Computed values

Fe2Ru4GaAl (space group P4/mmm) was studied in r2SCAN meta-GGA, where its volume scaling exponent of the magnetic moment equals 0.75 and its bulk modulus equals 233 GPa.